Simulation summary

CdGa$_4$Se$_7$ (C2/c)
functional: PBEsol+D3
remark: doubtful: it includes the strain energy of another functional's geometry
formation energy: -0.47 eV per atom

Pd$_6$CoIn$_2$ (C2/m)
functional: DFT-PBEsol
formation energy: -0.25 eV per atom